We ran HSE06 hybrid DFT on the monoclinic W3Al8 (1 0 0) surface (#12) (thickness t = 13.4 Å) and found that its density of states within about 0.2 eV of the Fermi level is 0.332 states/eV per atom.
We ran HSE12+SOC on the cubic LaAgInGa (1 1 0) surface (#216) (thickness t = 12.6 Å) and found that its computed band gap is 0.0 eV.